At the r²SCAN+D3(BJ) level, ZrSn₂SSe₅ [No. 8] shows an a-axis lattice constant of 13.97 Å, a b-axis lattice constant of 3.793 Å, a c-axis length of 9.122 Å and a β (conventional cell) of 105.7 degrees.